First-principles data

## Au2CuAgS8 (space group P2)
DFT-PBEsol results
energy of mixing from AuAgS4 and AuCuS4 in the P2/c structure: 11.44 meV/atom